Calculated properties

Calculations on Mg2Zr2CoPdIn2 (space group P-4m2, tetragonal) with DFT (LDA) (remark: doubtful: it includes the strain energy of another functional's geometry) yield a ΔHf of -0.29 eV per atom.